First-principles data

crystal  symmetry  system  functional  remark  formation enthalpy [eV]
CuIr₂S₄  I4₁/amd  neutral Ir-site vacancy (V_Ir), 28-atom cell, from the pure elements  PET-OMAD-S (machine-learned potential)  -  2.38
rock-salt YAs  Fm3̄m  neutral Li in an interstitial position (Liᵢ), 32-atom cell, Y-rich  WC  doubtful: it includes the strain energy of another functional's geometry  0.55
In₃NPAs  P3m1  neutral N-site vacancy (V_N), 24-atom cell, from the pure elements  r²SCAN  -  0.28
KZnLaH6  P3m1  neutral La vacancy, 54-atom cell, from the pure elements  GGA-PBEsol  -  6.03